First-principles data

an O vacancy near the interface of SiO2 on Ge(001), 2.8 Å into the amorphous SiO2 from interface 2, at a site bonded to 2 Si / r2SCAN (remark: one site in one model; shallow levels aren't counted) / stable charge state throughout the Ge band gap: 0.00 e
a Ge dangling bond (backed by two Ge and one O) with Sb in place of the Ge near the interface of GeO2 on Ge(001), 0.8 Å into the Ge from interface 1 / TASK (remark: one site in one model; shallow levels aren't counted) / stable charge state throughout the Ge band gap: 0.00 e
an O vacancy near the interface of Al2O3 on Ge(001), 0.4 Å into the amorphous Al2O3 from interface 1, the upper (001) face of Ge against Al2O3, at a site bonded to 1 Al + 2 Ge / HISS (remark: one site in one model; shallow levels aren't counted) / stable charge state throughout the Ge band gap: 0.00 e